Within DD-PBE0, N_O in amorphous In-Ga-Zn-O (In:Ga:Zn = 1:3:2) (O site coordinated by one Ga (1.85 Å), two In (2.06, 2.12 Å) and one Zn (2.47 Å) in the pristine host, Fermi level at CBM, relative to ½N₂ and ½O₂) (remark: a learned potential made the glass; not checked against measurements, and a related check on crystals missed; a single hole may be bound too weakly; one site in one model) is found to have a defect formation energy, q = 0 of 4.64 eV.
SiH₃SiHSiH₃ on Si-terminated Mo₃Si(110) was studied in rev-vdW-DF2 (remark: this method missed its lab check; an adsorbate has partly split), where its formation energy referenced to gas-phase SiH₄ and H₂ equals -2.10 eV.
NH2 adsorbed on Ru(0001) precovered with 2.5 acac per nm² (1.59 nm² cell, acac: acetylacetonate) was studied in r²SCAN+rVV10//rev-vdW-DF2 (remark: the same calculation in rev-vdW-DF2 missed its lab check on clean surfaces), where its formation energy referenced to gas-phase NH₃ and H₂ equals -0.88 eV.
two H atoms trapped in an O vacancy in low-density amorphous InGaZnO₄ (ρ = 4.75 g/cm³) (averaged over sites, Fermi level at EC, chemical potentials from ½O₂ and ½H₂) was studied in DFT-HSE06 (remark: a learned potential made the glass; not checked against measurements), where its defect formation energy, q = +2 equals 3.24 eV and its defect formation energy, q = 0 equals 3.58 eV.
amorphous gallium zinc oxide (1:5 Ga:Zn) with one O replaced by Cl (in place of an O atom that was bonded to Ga at 1.82 and 1.84 Å and Zn at 1.98 Å, Fermi level at the bottom of the conduction band, with 1/2 Cl₂ and 1/2 O₂ as references) was studied in DFT-r2SCAN (remark: a learned potential made the glass; not checked against measurements; one site in one model), where its defect formation energy, q = +1 equals 1.89 eV.
CH3C(CH)CH adsorbed on Mo(321) was studied in rev-vdW-DF2 (remark: this method missed its lab check), where its formation energy referenced to gas-phase CH₄ and H₂ equals 1.99 eV.
Within RPBE//rev-vdW-DF2, CH₃NC(CH₃)NCH/Rh(111) (remark: the same calculation in rev-vdW-DF2 missed its lab check; some starts fell apart, so it may be short-lived) is found to have a formation energy referenced to gas-phase CH₄, NH₃ and H₂ of 5.82 eV.
SiI₂N(C(CH₃)(NCH₃))(CH₃) adsorbed on the Ni termination of δ-Ni₂Si(100) (unit cell with b < a < c) was studied in RPBE//rev-vdW-DF2 (remark: the same calculation in rev-vdW-DF2 missed its lab check; some starts fell apart, so it may be short-lived), where its E_f vs. CH₄(g), NH₃(g), SiH₄(g), HI(g) and H₂(g) equals 2.86 eV.
Cp adsorbed on Al/Sc-terminated Al3Sc(111) was studied in RPBE//rev-vdW-DF2 (remark: the same calculation in rev-vdW-DF2 missed its lab check), where its formation energy referenced to gas-phase CH₄ and H₂ equals 5.83 eV.
Si/Ti-terminated Ti₅Si₃(0001) with adsorbed NH was studied in r²SCAN+rVV10//rev-vdW-DF2 (remark: the same calculation in rev-vdW-DF2 missed its lab check; run without spin, with rev-vdW-DF2's change with spin added; the program warned about an electronic state), where its formation energy referenced to gas-phase NH₃ and H₂ equals -2.10 eV.
MoH₂ on Mo/N-terminated β-Mo₂N(001) was studied in optB88-vdW//rev-vdW-DF2 (remark: the same calculation in rev-vdW-DF2 missed its lab check), where its energy of formation from Mo(s) and H₂(g) equals 0.34 eV.
Within DFT-r2SCAN, a vacant O site near the interface of the Hf₀.₅Zr₀.₅O₂/SiO₂ stack on the (001) face of Si (3.7 Å into the amorphous Hf0.5Zr0.5O2 from interface 3, the second interface of SiO2 with Hf0.5Zr0.5O2, at a site bonded to 2 Hf + 1 Zr, Fermi level at the VBM of Si, against O2 molecules) (remark: one site in one model; a lower structure may be missing; not checked against measurements) is found to have a formation energy (q = +2) of 5.74 eV.